{"compound": "WHfO4", "space_group": "Imm2", "method": "SCAN+rVV10", "remark": "doubtful: it includes the strain energy of another functional's geometry", "formation energy [eV/atom]": -2.48}